Simulation summary

1. Mn2AuC in R-3m, (11-20) surface, 5.8 Å film: PBEsol near-Fermi-level density of states (DOS, window half-width ≈ 0.2 eV) 0.589 states/eV per atom, spin polarisation near the Fermi level -24.46 %, largest atomic spin magnetic moment 2.615 Bohr magnetons